Simulation summary

compound; system; method; remark; shortest bond length between an O atom of the adsorbate and an Hf atom of the surface [Å]; largest Δd(Mo-C) on adsorption [Å]; largest Δd(C-O) on adsorption [Å]
Mo(CO)6 adsorbed on fluorinated monoclinic HfO2(-111), with 18.3 F per nm²; coverage 0.76 per nm², intact; r2SCAN+rVV10; "the surface is metastable, as it has a lower form; a bond of the surface opens"; 2.44; -0.066; 0.023